Calculated properties

orthorhombic MgZnSc₆Ti₈N₁₆ [P222] by r2SCAN => density 4.93 g/cm³, energy above competing phases 49 meV/atom, cohesive energy 6.26 eV/atom, states at Fermi level 0.29 per eV per atom
Ag2CdNiO4 [P2/c] by r2SCAN+U => density 7.23 g/cm³, energy above competing phases 61 meV/atom
tetragonal CuBe₂AlTe₄ [I4̄] by DD-RSH-CAM with spin-orbit coupling => calculated band gap 2.36 eV
TaNbN2 [P-6m2] by a learned potential, quasi-harmonic to first order, on a structure that the potential relaxed and DFT didn't => mean linear thermal expansion at 300 K by a learned potential 4.2 10⁻⁶/K, mean linear thermal expansion from 300 to 1000 K by a learned potential 5.3 10⁻⁶/K, mean Grüneisen parameter at 300 K by a learned potential 1.52, thermal pressure coefficient at 300 K by a learned potential 4.31 MPa/K, thermal expansion along a at 300 K by a learned potential 4.5 10⁻⁶/K, thermal expansion along b at 300 K by a learned potential 4.5 10⁻⁶/K
orthorhombic TiMo₃N₄ [Fmm2] by r2SCAN => formation energy -0.86 eV/atom
monoclinic Li₂NiSnO₄ [P2/m] by r2SCAN => largest atomic moment 1.64 μB, magnetisation 0.00 T, lead of parallel spins over the best other order -5 meV per magnetic atom
hexagonal CaTiO₂ [P6₃/mmc] by HSE06 => formation energy -2.65 eV/atom
BiIrS [P213] by r2SCAN => magnetic moment 0.00 μB/atom